Computed values

Crystal	Space group	Theory	Result
PdPtAu	No. 156	r2SCAN meta-GGA	modulus of the Pd atomic spin moment with SO coupling 0.00 μB; total ms (with SOC) 0.00 μB per formula unit
CmTc2O8	P-3m1	r2SCAN+rVV10	magnitude of the Cm spin magnetic moment with spin-orbit coupling 6.14 μB; modulus of the Tc atomic spin moment with SO coupling 0.18 μB; total ms (with SOC) 5.88 μB per formula unit